Q: What does r²SCAN+rVV10//rev-vdW-DF2 give for the reaction 2 Co(acac)3(g) + 9 Al(N(CH3)2)3(g) → Co2Al9(s) + 6 CH3CHCH2(g) + 15 CH3NCH2(g) + 6 C2H4(g) + 12 HCN(g) + 12 CO(g) + 57/2 H2(g) (acac: acetylacetonate) (remark: this method missed its lab check, putting depositions too far uphill)?
A: The ΔE_rxn (electronic) is 76.96 eV, the reaction free energy at 200 °C with each gas at 1 bar is 18.49 eV, the reaction free energy at 300 °C with each gas at 1 bar is 8.32 eV and the reaction free energy at 400 °C with each gas at 1 bar is -1.87 eV.

Q: What does DFT (r2SCAN) give for an O atom (neighbours Ga at 1.82 Å (which has 4 O), Ga at 1.84 Å (4 O), Zn at 2.12 Å (4 O); 2.24 Å from the defect) at an O vacancy (charge +2; the missing O was bonded to 1 Ga and 3 Zn; nearest metals Zn at 1.9 Å, Zn at 2.4 Å, Ga at 2.8 Å, Zn at 3.0 Å and Zn at 3.1 Å) in amorphous In-Ga-Zn oxide (In:Ga:Zn = 1:3:6) (remark: such values missed their lab check; a learned potential made the glass)?
A: The C_Q (e²qQ/h) of ¹⁷O is 5.44 MHz and the asymmetry parameter of the nuclear quadrupole interaction is 0.16.

Task: estimate the r²SCAN+rVV10 result for the initially bare MgO(100) surface at HF coverage of 8.5 nm⁻² (A = 1.41 nm² per surface cell) (remark: a rebuilt layer, which a real surface needn't reach; from a provisional projection).
Answer: initial mean ICOHP of intact Mg–O backbonds, surface Mg later bonded to 1 added F -1.39 eV and average Mg-O back-bond ICOHP after surface modification (unbroken bonds, surface Mg with 1 added F) -1.39 eV

Task: estimate the HSE06 on r²SCAN geometries result for an O atom (bonded to 3 In and 1 Ga; 3.42 Å from the defect) at an O vacancy (charge 0; the missing O was bonded to 1 In and 2 Ga; nearest metals Ga at 2.0 Å, In at 2.1 Å, Ga at 2.3 Å, In at 2.4 Å and In at 3.2 Å) in amorphous ternary oxide containing indium and gallium in a mole ratio of 2 to 1 (remark: such values missed their lab check; a learned potential made the glass).
Answer: C_Q (e²qQ/h) of ¹⁷O 1.72 MHz